First-principles data

At the r2SCAN level, Ga_Mg^{0} (12-fold site) in Mg4CuGa [C2/c, No. 15] (24-atom simulation cell, with respect to the elemental phases) shows a defect formation enthalpy ΔH_f of -0.15 eV.
At the r2SCAN+D3(BJ) level, C40 vanadium disilicide [P6_222, No. 180] shows a density of states N(E) averaged over approximately E_F ± 0.2 eV of 0.543 states/eV per atom.
According to PBEsol, a (110) slab of Ag2Cu7 [Immm, No. 71] (4.2-Å-thick slab) has a work function φ of 4.79 eV.
At the r2SCAN level, V_Na^{0} (4-fold site) in Na2HOBr [P2_1/m, No. 11] (30 atoms per supercell) (remark: doubtful: the moment doesn't fit the electron count, so bands are partly filled on this k-mesh) shows a calculated largest gap near E_F of 4.378 eV and a calculated E_LUMO − E_HOMO of 0.000 eV.
According to HSE03, a (110) film of Hf3RhCu2 (thickness ≈ 9 Å, indexed as {110} in the underlying cubic cell, Au substituted for the outermost Cu) has a work function φ of 4.15 eV.
At the PBEsol level, a (001) slab of MgTi4N5 [Immm, No. 71] (7.5-Å-thick slab) shows a work function φ of 3.29 eV.
At the PBEsol level, the (001) surface of Rb2TiBr4I2 [C2/m] (12.4 Å film) shows an electron affinity χ of 4.62 eV.
According to r2SCAN, TaTiRu2 [P4/mmm, No. 123] has a volumetric mass density of 11.82 g/cm^3, a mean NN distance of 2.699 Å, an average distance from Ti to its 8 nearest neighbors of 2.699 Å and an average distance from Ta to its 8 nearest neighbors of 2.699 Å.
At the r2SCAN level, W_Ta^{0} (14-fold site) in Ta8W [I4/mmm, No. 139] (27 atoms per supercell) shows an average outward displacement of the defect's nearest neighbors of -0.015 Å and a greatest distance moved by any host atom of 0.042 Å.
According to PBEsol, K2SrZn2S4 [C2/m, No. 12] has an electron effective mass m* of 0.28 m_0.
According to HSE06, a (10-10) slab of BaY2S3 [P-3m1, No. 164] (6.9-Å-thick slab) has a calculated band gap of 0.00 eV.
At the r2SCAN+D3(BJ) level, a sheet of GaSBr [Pmn2_1, No. 31] (1L nanosheet) shows a mean NN distance of 2.282 Å, a thickness between the outermost atoms of 5.866 Å, a cell length a of 3.706 Å and a b lattice parameter of 5.212 Å.